DFT results

With DD-r2SCANH with spin-orbit coupling, we obtain for orthorhombic Sr<sub>2</sub>NiO<sub>3</sub> (space group #71) a theoretical band gap of 3.3 eV.
With r2SCANh, we obtain for La16TbIr15O48 (space group P-1) (remark: 4f levels left out) a theoretical band gap of 2.0 eV.
Calculations on orthorhombic Ba<sub>2</sub>Nb<sub>2</sub>O<sub>7</sub> (space group #62) with r2SCAN+rVV10 yield a theoretical band gap of 3.1 eV.
Calculations on W18CS35 (space group P3m1) with an optimally tuned hybrid with spin-orbit coupling yield a theoretical band gap of 0.8 eV.
With r2SCAN, we obtain for orthorhombic Rh<sub>3</sub>In<sub>6</sub>Te (space group #42) a theoretical band gap of 0.0 eV.
Calculations on monoclinic Na<sub>3</sub>Zn<sub>4</sub>InF<sub>12</sub> (space group #6) with HSE06 yield a theoretical band gap of 3.7 eV.
Calculations on orthorhombic Mg<sub>3</sub>In<sub>2</sub>Si<sub>3</sub>O<sub>12</sub> (space group #62) with HSE06 yield a theoretical band gap of 5.5 eV.
Calculations on trigonal Cd<sub>2</sub>ZnTeSe<sub>2</sub> (space group #156) with HSE06 yield a theoretical band gap of 1.5 eV.
With r2SCAN, we obtain for orthorhombic Sc<sub>12</sub>Co<sub>2</sub>IrInSi<sub>2</sub> (space group #71) a theoretical band gap of 0.0 eV.
Calculations on rhombohedral LiInSe (space group #166) with HSE06 yield a theoretical band gap of 0.6 eV.
In the lab, ZnO (hexagonal, P63mc) shows a band gap of 3.3 eV. Calculations on ZnO (space group Immm) with r2SCAN yield a theoretical band gap of 0.9 eV.
Experiment gives CdSe (phase not stated) a band gap of 1.74 eV (bulk, direct). With HSE06, we obtain for trigonal CdSe (space group #152) a theoretical band gap of 1.2 eV.
With HSE06, we obtain for monoclinic CaPbMgWO<sub>6</sub> (space group #4) a theoretical band gap of 3.8 eV.
With HSE06, we obtain for orthorhombic Mg<sub>4</sub>Mo<sub>6</sub>O<sub>15</sub> (space group #42) a theoretical band gap of 2.6 eV.
With HSE06, we obtain for monoclinic SrBiTaO<sub>4</sub>F<sub>2</sub> (space group #7) a theoretical band gap of 5.0 eV.
Calculations on rhombohedral La<sub>4</sub>Ni<sub>13</sub>Br (space group #166) with r2SCAN yield a theoretical band gap of 0.0 eV.